First-principles data

| Formula | Case | Theory | Remark | Initial-state In 1s core-level shift (CLS) from the mean In binding energy in the defect-free film [eV] | Initial-state In 1s core-level shift (CLS) from the same atom's binding energy in the pristine structure [eV] |
|---|---|---|---|---|---|
| low-density amorphous structure of InGaZnO4 at 4.75 grams per cubic centimetre | In atom (bonded to 5 O; to 4 O without the defect; 3.80 Å from the defect) at an O vacancy (charge +2; the missing O was bonded to 3 In; nearest metals In at 2.2 Å, In at 2.3 Å, In at 2.6 Å, Ga at 3.3 Å and Zn at 3.7 Å) | r2SCAN | not checked against measurements; a learned potential made the glass; includes a lasting rearrangement of the glass; without the cell's charged background, about 0.2 eV higher per unit of positive charge; with the core hole its sign may differ | 0.14 | -0.21 |